Q: What does DFT (r2SCAN) give for Cu2TaPdTe4(001) [P-42m]?
A: The E_vac − EF is 4.85 eV.

Q: What does DFT (r2SCAN) give for the (131) surface of TaMo4Ga [Cmmm]?
A: The E_vac − EF is 4.73 eV.

Q: What does r²SCAN+rVV10 give for Y3Ru2In(132) [Cmcm]?
A: The E_vac − EF is 3.40 eV.

Task: estimate the r²SCAN+rVV10 result for CsIr2B2(010) [Pmna].
Answer: E_vac − EF 1.08 eV

Q: What does DFT (r2SCAN) give for KTiO2(10-14) [R-3m]?
A: The E_vac − EF is 1.71 eV.

Q: What does DFT (r2SCAN) give for Li2Ni2Ga3(001) [Cmmm] (no spin)?
A: The E_vac − EF is 3.75 eV.

Task: estimate the DFT (r2SCAN) result for Sc2RuGa(110) [Fm-3m].
Answer: E_vac − EF 3.81 eV

Q: What does DFT (r2SCAN) give for Ir6Pt2B8Br3(001) [P-1]?
A: The E_vac − EF is 5.73 eV.

Task: estimate the DFT (r2SCAN) result for Ni2CuZn2Si(111) [P4/mmm] (no spin).
Answer: E_vac − EF 4.60 eV

Q: What does DFT (r2SCAN) give for Co3NiPt5(201) [C2]?
A: The E_vac − EF is 5.16 eV.

Q: What does r²SCAN+rVV10 give for the (301) surface of Li3B2N2 [Immm]?
A: The E_vac − EF is 2.81 eV.

Task: estimate the DFT (r2SCAN) result for TbFeB4(041) [Pbam].
Answer: E_vac − EF 3.87 eV

Task: estimate the DFT (r2SCAN) result for Ni6B5(001) [C2/c] (no spin).
Answer: E_vac − EF 5.44 eV

Q: What does DFT (r2SCAN) give for Cu6GaGe(10-10) [R-3m]?
A: The E_vac − EF is 4.65 eV.

Task: estimate the DFT (r2SCAN) result for ZrNi4Zn(110) [F-43m] (no spin).
Answer: E_vac − EF 4.24 eV

Task: estimate the DFT (r2SCAN) result for the (211) surface of HfNi3 [Pm-3m] (no spin).
Answer: E_vac − EF 4.21 eV